Within DFT-r2SCAN, O₂SbTi₃ in #164 (12 GPa) is found to have a cell length a of 3.018 Å, a c-axis length of 9.191 Å, a ρ_calc of 6.813 g/cm3, a mean nearest-neighbour distance of 2.221 Å, a minimum first-shell coordination distance d_min of O of 2.082 Å and a longest O–X distance (X = first-shell neighbor) of 2.116 Å.
the indium mercury telluride In₄HgTe₃ in #13 was studied in OFR2, where its electronic DOS in a window of about ±0.4 eV centered on the Fermi energy equals 0.355 states/eV per atom.
Gd2Ag2In in P4/mbm was studied in DFT-HSE06 (remark: without LO-TO splitting), where its highest-frequency Γ mode without LO–TO splitting equals 159 cm^-1.
As₂BIn₂P in #6 was studied in DFT-r2SCAN, where its E_form equals -0.03 eV atom⁻¹.